Calculated properties

cubic double perovskite BiYBa2O6 by r2SCAN+rVV10 → vertical energy gap from the conduction band edge to the next band up 3.89 eV, smallest separation ΔE_min to the next band for near-edge hole states 0.00 eV, smallest principal effective mass of holes 2.17 m_0, largest principal effective mass of holes 2.17 m_0, absolute VBM offset between spin channels 0.00 eV, splitting between the top two valence bands at the VBM 0.00 eV
Au5Sr (21-31) (space group No. 191) by r2SCAN meta-GGA → workfunction 4.2 eV
ScAlCO (space group R-3m) by r2SCAN meta-GGA → mass density 3.58 g/cm^3, decomposition energy ΔEd (compound minus competing phases) 15 meV/atom, atomization energy per atom 6.43 eV per atom
Zn2Ge2AsP3 (space group No. 5) by r2SCANh → V/N 20 Å^3/atom
Ag2ZnSnSe3S (space group Cm) by HSE06 hybrid DFT → calculated Eg 0.8 eV
Bi4O4Se3 (space group Amm2) by HSE06 hybrid DFT → calculated minimum direct energy gap 1.59 eV, calculated E_gap with SO coupling 0.69 eV
In4Sb3P (space group No. 25) by r2SCAN+rVV10 → V/N 32 Å^3/atom
Ga7In8CoSb16 (space group No. 121) by r2SCANh → maximum magnetic moment on an individual atom 2.35 μ_B, saturation magnetization 0.03 T
Bi3Ag (010) (space group No. 44) by r2SCAN+D4 → workfunction 4.0 eV
ScVO4 (space group P2/c), (010) surface, on: anion, u: V 3 by r2SCAN+U with 3 eV on V → adsorption energy of atomic hydrogen on a surface anion -1.25 eV
MoY3O6 (space group No. 148) by HSE06 hybrid DFT → calculated minimum direct energy gap 3.26 eV
HgC2S2O6F6 (0001) (space group No. 148) by HSE06, as a correction to r2SCAN+rVV10 → HSE06 ionization potential 8.56 eV, HSE06 electron affinity of the most stable surface 3.29 eV
Bi4B6O15 (space group C2/c), (001) surface by r2SCAN meta-GGA → valence band maximum below the vacuum level 7.0 eV
GaHg2CuS4 (space group No. 31) by HSE06 hybrid DFT → calculated minimum direct energy gap 1.07 eV, calculated E_gap with SO coupling 1.06 eV
Zn2MgSe2S (310) (space group No. 36) by r2SCAN+rVV10 → surface energy 0.6 J m⁻²
Y2CaS4 (space group No. 62) by HSE06 hybrid DFT → calculated minimum direct energy gap 2.46 eV
Hf3YN4 (space group No. 65) by r2SCAN meta-GGA → shear modulus μ 171 GPa, elastic modulus (E) 418 GPa
GaHgSbTe (01-18) (space group No. 160) by r2SCAN+rVV10 → surface energy 0.5 J m⁻²
TiZn16Si7O32 (space group No. 82) by r2SCANh → calculated Eg 4.4 eV
BaZnBiAs (space group I4/mmm), interstitial C by r2SCAN+rVV10 → single-atom carbon binding energy in the host -3.19 eV, volume occupied by a single inserted C atom 17.5 Å^3, change in total magnetization of the cell upon insertion of one C atom 1.03 μ_B
In5Se (space group No. 12) by r2SCAN meta-GGA → shear modulus μ 13 GPa, elastic modulus (E) 35 GPa
InCd2AgS4 (space group No. 8) by HSE06+D3 → calculated Eg 1.3 eV
Mo2Ta (101) (space group No. 139) by r2SCAN meta-GGA → surface energy 3.5 J m⁻²
δ′-strontium metasilicate (100) (space group No. 14) by band alignment in G0W0 (on r2SCAN's bands) (remark: about 1.7 eV less on a face of like energy) → ionisation energy of the most stable surface (G₀W₀) 9.15 eV, depth of the G0W0 conduction band minimum below the vacuum level at the most stable surface 1.23 eV
Cu3Au-type Pt3Sc (111) by DFT (PBEsol) → workfunction 4.9 eV
AuBaSb (space group No. 194) by r2SCAN meta-GGA → mass density 8.06 g/cm^3, decomposition energy ΔEd (compound minus competing phases) -127 meV/atom, atomization energy per atom 3.75 eV per atom, total density of states (TDOS) at EF 0.03 per eV per atom
2H-molybdenum(IV) sulfide, Ni_i center by the study of a defect in HSE06 (with r2SCAN+rVV10's lattice and size correction) → HSE06 donor charge transition level below the conduction band minimum 0.97 eV, min(ET − EV, EC − ET) for the deepest defect level in HSE06 0.49 eV
BeCdSi2As4 (space group I-4), Ge on As's site by derived from HSE06, and from the study of a defect (r2SCAN, against HSE06's band edges) → formation energy ΔEf of the ionised Ge dopant at the VB maximum 1.61 eV
yttrium titanium oxysulfide (001) (space group No. 139) by r2SCAN meta-GGA → surface energy 0.3 J m⁻²
VSe2I2 (010) (space group No. 12) by r2SCAN+D4 → surface energy 0.2 J m⁻²
PbPd5Si (113) (space group No. 123) by r2SCAN meta-GGA → surface energy 1.4 J m⁻²
CoZr6As2 (21-30) (space group No. 189), without spin polarization by r2SCAN+rVV10 → surface energy 1.9 J m⁻²